Formula, Space group, System, Method, Result
Fe3Al, I4/mmm, -, PBEsol+DMFT, highest long-lived on-site d-electron moment in the paramagnetic (PM) phase 2.203 μB; largest unscreened (instantaneous) d-shell local moment 2.534 μB
wurtz-stannite Cu₂MgSiS₄, -, "Pd_Si, site fraction 1/4", PBEsol+DMFT, highest long-lived on-site d-electron moment in the paramagnetic (PM) phase 0.060 μB; largest unscreened (instantaneous) d-shell local moment 0.806 μB
Ga₂Ti₂Y, "I4/mmm, tetragonal", -, PBEsol+DMFT, highest long-lived on-site d-electron moment in the paramagnetic (PM) phase 0.511 μB; largest unscreened (instantaneous) d-shell local moment 1.707 μB; effective mass enhancement 1.441
NbTe2, P63/mmc, -, PBEsol+DMFT, highest long-lived on-site d-electron moment in the paramagnetic (PM) phase 0.265 μB; largest unscreened (instantaneous) d-shell local moment 1.776 μB; effective mass enhancement 1.153